| Compound | System | Theory | Remark | ¹⁷O NMR quadrupolar coupling parameter C_Q [MHz] |
|---|---|---|---|---|
| amorphous InGaZnO$_4$ | O atom (bonded to 1 In and 3 Zn at 1.93 to 2.16 Å), quenched sample no. 5, free of defects | LAK on r²SCAN geometries | such values missed their lab check; a learned potential made the glass | 1.50 |